DFT results

## Heusler LiPd2Ga
PBEsol results
lowest optical-branch frequency at the BZ center (negative for an imaginary mode): 146.9 1/cm

## PbSiGe2 in P3m1, #156
PET-MAD-S 1.6 (machine-learned potential) results
lowest optical-branch frequency at the BZ center (negative for an imaginary mode): 23.37 1/cm

## Fe2NiPdB4 in Pm
MACE-MPA-0 (machine-learned potential) results
lowest optical-branch frequency at the BZ center (negative for an imaginary mode): 134.7 1/cm

## NaGeI3 in P2_1/m, #11
PET-OMat-S (machine-learned potential) results
lowest optical-branch frequency at the BZ center (negative for an imaginary mode): 17.91 1/cm

## SnSi3 in P3m1, #156
PET-OMAD-S (machine-learned potential) results
lowest optical-branch frequency at the BZ center (negative for an imaginary mode): 62.88 1/cm

## HgMnSSe in P3m1, #156
MACE-MPA-0 (machine-learned potential) results
remark: not the ground state
lowest optical-branch frequency at the BZ center (negative for an imaginary mode): 29.17 1/cm

## NiAg3 in P4/mmm, -1.5% uniaxial strain along [110]
MACE-MPA-0 (machine-learned potential) results
lowest optical-branch frequency at the BZ center (negative for an imaginary mode): 74.92 1/cm

## Cu2SbBr in R-3m, #166
PET-OMat-S (machine-learned potential) results
lowest optical-branch frequency at the BZ center (negative for an imaginary mode): -50.01 1/cm

## cubic AlP, -3% (110) biaxial strain, out-of-plane dimension fixed
PBEsol results
lowest optical-branch frequency at the BZ center (negative for an imaginary mode): 464.9 1/cm

## wurtzite MgTe in P6_3mc, #186, +2% (11-20) biaxial strain
PBEsol results
lowest optical-branch frequency at the BZ center (negative for an imaginary mode): 37.18 1/cm
⟨ε_∞⟩: 5.583

## InGa3As2Sb2 in P3m1, +2.4% biaxial strain in the (0001) plane
PBE results
lowest optical-branch frequency at the BZ center (negative for an imaginary mode): 31.80 1/cm

## CdTi4P4S in I4/mmm
MACE-MPA-0 (machine-learned potential) results
lowest optical-branch frequency at the BZ center (negative for an imaginary mode): 59.17 1/cm

## tetradymite-type Sb2SeTe2 in R-3m, #166, +0.75% (0001) biaxial strain
LDA results
lowest optical-branch frequency at the BZ center (negative for an imaginary mode): 54.51 1/cm

## Ba2ZrSnO6 in Fm-3m
LDA results
lowest optical-branch frequency at the BZ center (negative for an imaginary mode): 64.01 1/cm
⟨ε_∞⟩: 4.619
mean long-wavelength refractive index: 2.149
n_e − n_o: 0.000

## InGaAl2Se6 in R3, #146
WC results
lowest optical-branch frequency at the BZ center (negative for an imaginary mode): 73.01 1/cm

## SnSi3C2Ge2 in Pm, #6
PET-OMAD-S (machine-learned potential) results
lowest optical-branch frequency at the BZ center (negative for an imaginary mode): 39.11 1/cm

## Cd4Hg2SSe5 in P3m1, #156
PET-OMAD-S (machine-learned potential) results
lowest optical-branch frequency at the BZ center (negative for an imaginary mode): 17.93 1/cm

## rutile-type VF2, -0.5% (001) biaxial strain
PBE results
lowest optical-branch frequency at the BZ center (negative for an imaginary mode): 58.48 1/cm

## WMo2Si6 in C222, #21, -1.5% uniaxial deformation along [010]
PBEsol results
lowest optical-branch frequency at the BZ center (negative for an imaginary mode): 170.8 1/cm

## α-PbO2-type SnO2 in Pbcn, -2.25% uniaxial strain along [100]
PBEsol results
lowest optical-branch frequency at the BZ center (negative for an imaginary mode): 137.5 1/cm
⟨ε_∞⟩: 4.809
mean long-wavelength refractive index: 2.193
lab value: unstrained SnO2 (P42/mnm): refractive index 1.997 (at 589 nm); unstrained SnO2 (rutile, P42/mnm): electronic permittivity 4 (directional average)

## GeSi9 in R3m
MACE-MPA-0 (machine-learned potential) results
lowest optical-branch frequency at the BZ center (negative for an imaginary mode): 69.16 1/cm

## hexagonal TiB2
rev-vdW-DF2 results
lowest optical-branch frequency at the BZ center (negative for an imaginary mode): 517.1 1/cm

## KNaH2S2 in Pm, #6, -1.5% (001) biaxial strain
PBE results
lowest optical-branch frequency at the BZ center (negative for an imaginary mode): 41.83 1/cm
⟨ε_∞⟩: 3.003
mean long-wavelength refractive index: 1.733

## SbAlNP in P3m1, #156, with the lattice vectors of GaAlNP
PET-OMAD-S (machine-learned potential) results
lowest optical-branch frequency at the BZ center (negative for an imaginary mode): 50.01 1/cm